Calculated properties

Compound & Space group & System & Method & Remark & Result \\
\hline
barium hydroxide bromide (Ba(OH)Br) & No. 62 & N substituting for O (N_{O}) & r²SCAN with HSE06 band edges & - & 0–0 transition energy for hole capture starting from charge state -1 3.26 eV; Franck-Condon shift d_FC for capture of a hole by a center of charge -1 1.07 eV; ⟨ħω⟩ (h⁺ capture, initial q = -1) 27 meV; lower bound on the HR factor for hole capture at charge -1 39.5; classical hole capture barrier (q = -1) 1.12 eV; vertical emission energy for radiative hole capture by the -1 state 2.19 eV \\
titanium(IV) oxide(B) & - & S substituting for O (S_{O}), atomic position 4i: 0.13, 0, 0.5 & r²SCAN with HSE06 band edges & further charges may be stable & 0–0 transition energy for hole capture starting from charge state 0 2.37 eV; Franck-Condon shift d_FC for capture of a hole by a center of charge 0 1.22 eV; ⟨ħω⟩ (h⁺ capture, initial q = 0) 49 meV; lower bound on the HR factor for hole capture at charge 0 24.6; classical hole capture barrier (q = 0) 0.27 eV; vertical emission energy for radiative hole capture by the 0 state 1.16 eV \\
Sr2O(CN2) & R-3m & S on N's site & r²SCAN with HSE06 band edges & further charges may be stable & 0–0 transition energy for hole capture starting from charge state -1 2.70 eV; Franck-Condon shift d_FC for capture of a hole by a center of charge -1 1.82 eV; ⟨ħω⟩ (h⁺ capture, initial q = -1) 30 meV; classical hole capture barrier (q = -1) 0.11 eV; vertical emission energy for radiative hole capture by the -1 state 0.88 eV; spectral width of the emission at room temperature (h⁺ capture, initial q = -1) 0.76 eV \\
F8Nb2O & No. 13 & F self-interstitial (F_{i}) & r²SCAN+rVV10 with HSE06 band edges & - & zero-phonon line for electron capture in charge state 0 3.87 eV; relaxation energy for electron capture in charge state 0 2.42 eV; mean energy of the phonons coupled to electron capture by a center of charge 0 47 meV; classical electron capture barrier for charge state 0 0.22 eV; emission peak energy for radiative electron capture in charge state 0 1.45 eV; PL band width W(300 K) for electron capture by the 0 state 0.93 eV \\